crystal  case  functional  remark  result
unpassivated a-Al2O3 slab without adsorbates  inhibitor layer of (dimethylamino)trimethylsilane (bound by SiMe3(NMe2) → SiC4H12N* + CH3*), A = 1.11 nm² per cell  HSE06-D3(BJ)//r2SCAN+rVV10  r2SCAN+rVV10 missed its lab check on layers' densities and losses; one more molecule would fit; one patch of a glass that a learned potential made  saturation uptake per unit area, until sites run out or further molecules gain over 0.6 eV less than the first 0.9 molecules per nm²
bare cubic TaN(100), distorted  inhibitor layer of pyridine (bound by pyridine → C5H4N* + ½ H2), 1.54 nm² cell  r2SCAN+rVV10  this method missed its lab check on layers' densities and losses; its electronic state is in doubt; r2SCAN+rVV10's magnetism here may be an artefact  saturation uptake per unit area, until sites run out or further molecules gain over 1.5 eV less than the first 5.2 molecules per nm²
GaN(0001) with a mixed 3:1 OH:H2O termination, one group on every top Ga atom  inhibitor layer of butanethiol (bound by BuSH + OH* → C4H9S* + H2O), A = 1.05 nm² per cell  HSE06-D3(BJ)//r2SCAN+rVV10  r2SCAN+rVV10 missed its lab check on layers' densities and losses; another form might fill its gaps; the slab has a lower form; this layer may not form  saturation uptake per unit area, until sites run out or further molecules gain over 0.6 eV less than the first 2.9 molecules per nm²
clean Ta(110) surface  inhibitor layer of aniline (bound by aniline → C6H6N* + ½ H2), A = 1.23 nm² per cell  optB88-vdW//r2SCAN+rVV10  r2SCAN+rVV10 missed its lab check on layers' densities and losses  saturation uptake per unit area, until sites run out or further molecules gain over 2.0 eV less than the first 2.4 molecules per nm²
amorphous HfO2 with 6.7 OH/nm²  inhibitor layer of (dimethylamino)dimethyl(octyl)silane (bound by SiMe2(nOct)(NMe2) + H* → SiC10H23* + C2H7N), A = 1.19 nm² per cell  r2SCAN+rVV10  this method missed its lab check on layers' densities and losses; one patch of a glass that a learned potential made; sensitive to the site; this layer may not form  saturation uptake per unit area, until sites run out or further molecules gain over 1.0 eV less than the first 2.5 molecules per nm²
a-MoO3 with 4.1 OH/nm² (Mo native oxide model)  inhibitor layer of bis(dimethylamino)dimethylsilane (bound by SiMe2(NMe2)2 + H* → SiC4H12N* + C2H7N), A = 1.46 nm² per cell  r2SCAN+rVV10  this method missed its lab check on layers' densities and losses; one patch of a glass that a learned potential made; this layer may not form  saturation uptake per unit area, until sites run out or further molecules gain over 0.7 eV less than the first 2.0 molecules per nm²
Co native oxide surface model: wurtzite CoO(0001), 5.7 OH/nm², all bridging  inhibitor layer of bis(dimethylamino)dimethylsilane (bound by SiMe2(NMe2)2 + H* → SiC4H12N* + C2H7N), A = 1.40 nm² per cell  optB88-vdW//r2SCAN+rVV10  r2SCAN+rVV10 missed its lab check on layers' densities and losses; this form may be reached only by further steps; this method nearly closes the oxide's gap  saturation uptake per unit area, until sites run out or further molecules gain over 0.5 eV less than the first 2.8 molecules per nm²
Ru(0001), with a full layer of H in fcc hollows  inhibitor layer of butanethiol (bound by BuSH → C4H9S* + ½ H2), 1.57 nm² cell  r2SCAN+rVV10  this method missed its lab check on layers' densities and losses; the full layer is unfavourable at 200 °C and 100 Pa; this layer may not form  saturation uptake per unit area, until sites run out or further molecules gain over 0.5 eV less than the first 4.4 molecules per nm²